compound & space group & theory & remark & ΔE_mix vs. P63/mmc Mg2Cu3Si and P63/mmc Cd2Cu3Si [meV/atom] \\
\hline
MgCdCu3Si & P63mc & TM & doubtful: it includes the strain energy of another functional's geometry & -11.29 \\